Calculated properties

Compound & Symmetry & Functional & Result \\
\hline
Ba2EuTaO6 & R-3 & r²SCAN & electron mass (in the ab plane) 7.0 m_e; electron mass (along c) 5.8 m_e \\
triclinic C₁₂H₁₆CuN₂O₈ & P1̄ & r²SCAN+rVV10 & electron mass (at 2° from a) 7.1 m_e \\
hexagonal Rb₃Na₂CuP₂ & P6₃/mmc & r²SCAN+rVV10 & electron mass (in the ab plane) 0.29 m_e; electron mass (along c) 0.27 m_e \\
triclinic Sr₂AgIrO₆ & P1̄ & r²SCAN & electron mass (at 5° from [1−10]) 1.8 m_e; electron mass (at 6° from c) 3.0 m_e; electron mass (at 10° from [110]) 14 m_e \\
GaHPo & Cm & r²SCAN+rVV10 & electron mass (along b) 0.17 m_e; electron mass (along a) 0.22 m_e; electron mass (along c) 1.3 m_e \\
triclinic Sr₃LaMn₂W₂O₁₂ & P1 & r²SCAN+U & electron mass (along b) 1.6 m_e; electron mass (along a) 3.2 m_e \\
monoclinic La₄CoCl₅ & C2/m & r²SCAN+rVV10 & electron mass (along b) 0.87 m_e; electron mass (at 11° from c) 0.97 m_e; electron mass (at 11° from the normal to the bc plane) 2.6 m_e \\
tetragonal La₅AuSe₈ & I4̄ & r²SCAN+rVV10 & electron mass (in the ab plane) 0.53 m_e; electron mass (along c) 3.5 m_e \\
monoclinic VO₂ (vanadium(IV) oxide) & Cc & r²SCAN+U & electron mass (along b) 1.2 m_e; electron mass (along [10−1]) 1.6 m_e; electron mass (at 26° from [101]) 36 m_e \\
trigonal WMo₂Te₂Se₄ & P3m1 & r²SCAN+rVV10 & electron mass (in the ab plane) 0.50 m_e \\
triclinic FrAm(SeO₄)₂ & P1̄ & r²SCAN & electron mass (at 6° from [110]) 29 m_e \\
YVIr2Sb2 & Pmn21 & r²SCAN & electron mass (along a) 0.89 m_e; electron mass (along c) 1.1 m_e; electron mass (along b) 8.8 m_e \\